Computed values

Formula	Space group	System	Theory	Remark	Result
t-HfO2	-	Mg dopant on a Hf site	DD-RSH-CAM	-	(+2/0) CTL above the VBM 1.68 eV; (+2/0) CTL below the CBM 5.64 eV; (0/−2) CTL above the VBM 2.27 eV; (0/−2) CTL below the CBM 5.05 eV
β-Si3N4	-	As dopant on a N site, charge-state-specific ground-state geometry	HSE06	its two charges lie on unlike sites or axes; not checked against measurements	(+2/0) CTL above the VBM 1.65 eV; dε(+2/0)/dP, referenced to the VBM -8 meV/GPa; pressure coefficient of the energy separation from the (+2/0) level up to the CBM 22 meV/GPa
hexagonal La2O3	P-3m1	vanadium (V, which isn't a vacancy) on La's site, in its lowest form at each charge	r²SCAN	not checked against measurements	(+2/+1) CTL above the VBM 2.16 eV; dε(+2/+1)/dP, referenced to the VBM -39 meV/GPa; pressure coefficient of the energy separation from the (+2/+1) level up to the CBM 41 meV/GPa
3C-SiC	#216	Si vacancy, total magnetic moment 1 μB for q = +1 and 0 μB for q = 0	HSE06	the same atoms are lower as another defect; may be a broken-symmetry spin state; the spin is unsure	(+1/0) CTL above the VBM 0.08 eV; donor ionization energy (+1/0) 2.15 eV
Cl substituting for S in an isolated 2H-WS2 monolayer biaxially compressed by 2%	-	-	dielectric-dependent range-separated hybrid r2SCAN	such values missed their lab check	(+1/0) CTL above the VBM 1.82 eV; donor ionization energy (+1/0) 1.30 eV; charge-state transition energy E(+1/0) on the absolute vacuum scale -4.54 eV; acceptor ionization energy (0/−1) 2.56 eV; (0/−1) CTL below the CBM 0.56 eV; charge-state transition energy E(0/-1) on the absolute vacuum scale -3.79 eV
2H-MoS2	P63/mmc	Ru on Mo's site	DD-RSH-CAM	less sure for a partly filled d or f shell	(+1/0) CTL above the VBM 0.35 eV; donor ionization energy (+1/0) 1.12 eV
hexagonal GaN	-	defect pair of a Ge dopant on a Ga site and interstitial H, total magnetic moment 1 μB for q = +1 and 0 μB for q = 0, metastable configuration at q = 0	HISS	one charge is never the lowest (negative U); the pair isn't bound at some charges; this method missed its lab check	(+1/0) CTL above the VBM 2.93 eV; donor ionization energy (+1/0) 1.12 eV
ordered Hf0.5Zr0.5O2	#4	As dopant on an O site, ordered alloy, substitution at a 2a site surrounded by 2 zirconium, 1 hafnium and 1 oxygen atoms, on average 2.21 Å away	r2SCAN with HSE06 band edges	an unsure finite-size correction; the host's gap may be too narrow; this method missed its lab check	(+7/+5) CTL above the VBM 1.77 eV; (+7/+5) CTL below the CBM 3.94 eV; (+5/+3) CTL above the VBM 2.14 eV; (+5/+3) CTL below the CBM 3.56 eV